Computed values

| Crystal | Space group | Functional | Formation enthalpy [eV/atom] |
|---|---|---|---|
| Y$_{2}$IrIn | P4/mmm, #123 | BEEF-vdW | -0.68 |
| Sn$_{2}$Si | P3m1, #156 | GGA-PBEsol | 0.13 |
| In$_{6}$GaP$_{4}$As$_{3}$ | R3m, #160 | HSE | -0.35 |
| Nb$_{4}$VW$_{3}$Al$_{4}$ | P2/m, #10 | N12 | -0.13 |